{"compound": "Si(111) with a single fluorine atom chemisorbed on each first-layer silicon atom", "system": "etch step (*Si)SiF3 + HCl(g) → *SiH + SiClF3(g) (HCl breaking the last Si-Si back bond; once the site has reacted with 2 F2), 1.15 nm² cell", "method": "HSE06-D3(BJ)//r2SCAN+rVV10", "remark": "an adsorbed atom starts beneath the surface; its k-points omit Γ, so the gap may be too wide; may include the relief of strain in an etched pit; other bonds change too; the product probably lies well above its usual form", "calculated thin-slab E_gap incl. surface states after reaction and desorption of any volatile product [eV]": 1.94, "E_HOMO − E_vac of the slab (after the step, any gaseous product desorbed) [eV]": -7.21, "E_LUMO of the reacted slab (E_vac = 0, any gas product removed) [eV]": -5.27}
{"compound": "AlAs (aluminum arsenide)", "system": "vacant As site, charge +3, atom: Al with 3 As at 2.39 Å, 3.1 Å from the defect", "method": "PBEsol ΔSCF on r2SCAN geometries", "remark": "such values missed their lab check, which had only other elements; less sure, as charge may have moved towards the hole", "Al 2p binding energy shift with respect to the pristine bulk [eV]": 1.35}
{"compound": "Se(NH2) + Br⁺ + 2e⁻ channel in the electron ionization of gas-phase SeBr(NH2)", "method": "ωB97M-V//ωB97X-D3(BJ)", "remark": "not checked against measurements", "thermochemical reaction threshold ΔE(0 K) [eV]": 13.70}
{"compound": "hydroxylated (111) face of MgO carrying 13.1 bridge-bonded OH groups per square nanometer, onto which 4.4 HF per square nanometer have been adsorbed", "system": "removal of one surface atom as H2O(g), 0.92 nm² cell", "method": "rev-vdW-DF2//r2SCAN+rVV10", "remark": "not checked against measurements; a rebuilt layer, which a real surface needn't reach; an upper bound", "E_rem, lowest value among the sites found, any ligands sourced from the surface [eV]": 0.81}